zincblende ZnO with 25% Mn cation substitution, zero stress, one Zn36Mn12O48 special quasirandom structure (SQS) by r²SCAN+rVV10 (remark: an electronic state is unsure) -> mean atomic charge of Zn from Bader analysis 1.27 e, mean atomic charge of Mn from Bader analysis 1.43 e, mean atomic charge of O from Bader analysis -1.31 e